compound	method	remark	result
PtTe2 monolayer contacted by TiTe2	r2SCAN+rVV10	-	ideal work of separation (unrelaxed) 0.277 J m-2; equilibrium interlayer distance deq 3.556 Å; contact work function 5.032 eV; sheet-induced vacuum level shift -0.289 eV
Ti2O3(01-12) (R-3c)/AlN(11-20) (P6_3mc) interface	r2SCAN+rVV10	-	d_min (film–substrate) 1.80 Å; potential step due to the interface dipole -0.43 eV
R-3m RbPrSe2(0001) on P-3m1 TiS2(0001)	r2SCAN+rVV10 with HSE06 band edges	4f levels left out	valence-band edge of the film above that of the substrate 0.13 eV; conduction-band edge of the film above that of the substrate 2.03 eV
Sb(0001) on PtCoO2(01−12) (delafossite structure)	r2SCAN+rVV10	-	interlayer distance at the interface 1.94 Å